We ran r²SCAN on trigonal Au4Ga3Pb3 [P3m1, no. 156] and found that its mass density is 11.60 g cm⁻³, its average nearest-neighbor distance is 2.729 Å, its unit-cell edge length a is 4.429 Å, its c lattice constant is 13.64 Å and its mean first-shell distance ⟨R⟩ for the Pb site is 3.137 Å.

We ran PET-OMat-S (machine-learned potential) on orthorhombic Cu3AsS3Se [Amm2, no. 38] and found that its S-wave velocity of the polycrystalline material is 2.424 km s⁻¹ and its Debye temperature from elastic constants is 300.8 K.